formula & space group & theory & C13 [GPa] & C33 [GPa] & C44 [GPa] \\
\hline
Zn2SeTe & P3m1 & PW91 & 27.16 & 87.40 & 16.03 \\